{"formula": "gallium tantalate", "sg": "F4̄3m", "xc": "HSE06", "bulk modulus [GPa]": 98}